First-principles data

wurtzite ZnS (P63mc), started as wurtzite
functional: evGW@r2SCAN
calculated band gap: 4.0 eV
experiment: band gap = 3.91 eV (2H, 2 K, gap at Gamma)

C16H22O8 (P-1)
functional: GW (G₀W₀@r2SCAN)
calculated band gap: 5.5 eV

O₇Ti₂V₂ (No. 227)
functional: GGA-PBEsol
calculated band gap: 0.0 eV

magnesium sesquicarbide (Mg₂C₃) (No. 58)
functional: HSE
calculated band gap: 2.4 eV

H3Te2 (P1)
functional: r2SCAN+D3(BJ)
calculated band gap: 1.9 eV

AgNiSr₂ (No. 194), at the lattice parameters of Sr₂NiCu
functional: HSE
calculated band gap: 0.0 eV

AsGa₅P₂Sb₂ (No. 44)
functional: vdW-DF
calculated band gap: 0.0 eV

MnP-type PdSn, uniaxial [010] strain of -1.6%
functional: PBEsol+DMFT
calculated band gap: 0.0 eV
experiment: unstrained PdSn (B31, Pnma): band gap = 0 eV (a metal, no gap)

cobalt(III) chloride (CoCl₃) (No. 12)
functional: MS2
calculated band gap: 2.2 eV

nickel niobate (NiNb₂O₆) (No. 136)
functional: GW (G₀W₀@r2SCAN)
calculated band gap: 3.1 eV
experiment: NiNb2O6 (columbite-type orthorhombic, Pbcn): band gap = 2.2 eV

AgCuNi₈Sn₂ (No. 156)
functional: HSE
calculated band gap: 0.0 eV

InSiTe₃ (No. 162)
functional: HSE03
calculated band gap: 0.8 eV